Compound	Functional	Result
Pb(100)/Nb$_5$Ge$_3$(110)	r2SCAN+rVV10	work of separation 2.24 J/m²; shortest nearest-neighbour distance across the interface 2.94 Å; work function difference (film minus the substrate) -0.103 eV
YZn(110)/AlGaN$_2$(100) [wurtzite (11-20)]	r2SCAN+rVV10	shortest nearest-neighbour distance across the interface 2.17 Å; interface dipole Δ -0.784 eV